Calculated properties

Mo–O bond cleavage in MoO2(OH)-OMoO2OH (a cluster model of MoO3) by H2O2 in aqueous solution with the reagent's O–O bond left intact, extra explicit waters: 3, etchant: 1 M, path: new group binds to the metal first | ωB97M-V/SMD//B3LYP-D4 (remark: this method missed its lab check; the metal has fewer neighbors than in many solids, so may react far more easily than its film; the metal may hold too few waters; ωB97M-V's barriers on metals are below measured ones; forms with a further bridge, which can be much lower, were left out) | gas-phase electronic part of the Gibbs energy barrier at 25 °C 54.7 kJ/mol | continuum solvation part of the Gibbs energy barrier at 25 °C 4.6 kJ/mol | zero-point part of the Gibbs energy barrier at 25 °C -6.4 kJ/mol | thermal enthalpy part of the Gibbs energy barrier at 25 °C 3.0 kJ/mol | entropic (-TΔS) part of the Gibbs energy barrier at 25 °C -7.8 kJ/mol
Cl_O-substituted α-Ga2O3 (R-3c) at an Cl fraction of 1.04% on the O site, 6.5×10²⁰ cm⁻³, periodic charge-neutral doping, pristine r2SCAN lattice constants, SOC not included | r2SCAN (remark: not checked against measurements) | dopant scattering potential for electrons (rms matrix element times cell volume, between states 0.59 Å⁻¹ apart and 1.04 eV from the band edge) 29 eV Å³